First-principles data

rock-salt HfN (space group Fm-3m), (001) surface, 11.3 Å film by DFT-PBE → vacuum work function 2.23 eV; vs experiment: HfN (Fm-3m): work function 3.7 eV
ordered HfSe1.5S0.5 (space group P-3m1, trigonal) by rev-vdW-DF2 → directional harmonic mean hole mass ⟨1/m_h*⟩⁻¹ 0.267 m₀
KAlTe2(101) (space group I4/mcm, tetragonal), slab thickness = 10.7 Å by DFT-PBEsol → surface formation energy 0.37 J/m^2
NbSnS2 (space group P63/mmc, hexagonal), selenium at the sulfur position (Se_S), site fraction 1/16 by MACE-MPA-0 (machine-learned potential) → substitutional energy 0.47 eV
CuGaS2 (space group Pmn21) by DFT-r2SCAN → density of states N(E) averaged over approximately E_F ± 0.4 eV 0.030 states/eV per atom
BiSc3Se2Te4, free-standing 2D crystal by DFT (LDA) (remark: doubtful) → ionization potential (IP) 5.97 eV
CrMnSb2 (space group Pnnm, orthorhombic) by BLYP → density of states N(E) averaged over approximately E_F ± 0.4 eV 0.676 states/eV per atom, maximum local spin moment 2.807 Bohr magnetons
Ga2AlAsSb2(100) (space group Imm2, orthorhombic), slab thickness = 8.6 Å by revTPSS → electron affinity (EA) 4.18 eV